Computed values

1. Al4AsPSb2 (Cm, monoclinic): r²SCAN (remark: doubtful: it includes the strain energy of another functional's geometry) enthalpy of mixing ΔH_mix from the Cm end members Al2AsSb and Al2PSb 1.526 meV per atom